{"compound": "SrNi5In", "space_group": "R-3m, #166", "method": "r2SCAN meta-GGA", "magnetization M [μ_B/atom]": 0.00}
{"compound": "La2Mn3Cu9P7", "space_group": "P-6, #174", "method": "r2SCAN meta-GGA", "R at λ = 450 nm [%]": 48, "R at λ = 550 nm [%]": 50, "R at λ = 633 nm [%]": 50, "R at λ = 650 nm [%]": 50}